Simulation summary

Ca11AlBi9 in Iba2 / r2SCAN+rVV10 / ΔE_f -1.01 eV atom⁻¹
C11H15ClN2O2 in P21/m / r2SCAN+rVV10 / ΔE_f -0.15 eV atom⁻¹
SrPdAs in P-6m2 / DFT (r2SCAN) / ΔE_f -1.08 eV atom⁻¹
Ba2Rh3AgSn4 in P-4m2 / DFT (r2SCAN) / ΔE_f -0.55 eV atom⁻¹